r2SCAN+rVV10 predicts that Ge(111)-Cl surface with 4.8 nm⁻² of additional adsorbed Cl on top of one Cl per top Ge atom (1.25 nm² cell) (remark: a rebuilt layer, which a real surface needn't reach) has a nbb,broken per simulation cell of 18. r2SCAN+rVV10 predicts that Mo(100) + 10.1 Br/nm² (adsorbed on the bare surface) (0.79 nm² cell) (remark: r2SCAN+rVV10's magnetism here may be an artefact) has a nbb,broken per simulation cell of 0. r2SCAN+rVV10 predicts that bare GaN(10-10) following hydrogen adsorption, 12.2 × 10¹⁴ cm⁻² H added (0.99 nm² cell) has a nbb,broken per simulation cell of 0.